DFT results

SrMnGaP (space group P4/nmm) by r2SCAN+rVV10 → Fermi-level density of states 0.43 per eV per atom
La4IrPt2 (space group C2/m) by r²SCAN → Fermi-level density of states 0.62 per eV per atom
Ti4Cr2Ga3C3 (space group C2/c, No. 15) by r²SCAN → Fermi-level density of states 0.36 per eV per atom
Ca2Zn4Ga3Si (space group P-4m2, No. 115) by r²SCAN → Fermi-level density of states 0.33 per eV per atom
Ba2Pd2In (space group C2/c, No. 15) by r²SCAN → Fermi-level density of states 0.31 per eV per atom
Ba8SnGe2 (space group C2/m, No. 12) by r²SCAN → Fermi-level density of states 0.38 per eV per atom
Zr3RhGa5 (space group P-62m, No. 189) by r²SCAN → Fermi-level density of states 0.33 per eV per atom
SrRhO2 (space group Cmcm) by r²SCAN → Fermi-level density of states 0.25 per eV per atom
La12Ni6Bi (space group Im-3, No. 204) by r²SCAN → Fermi-level density of states 1.21 per eV per atom
Hf3Fe5P4 (space group Pm, No. 6) by r²SCAN → Fermi-level density of states 0.41 per eV per atom
LaAgAuIn (space group F-43m, No. 216) by r²SCAN → Fermi-level density of states 0.37 per eV per atom
Bi2Cu2ScO4Se2 (space group I4/mmm) by r2SCAN+rVV10 → Fermi-level density of states 0.19 per eV per atom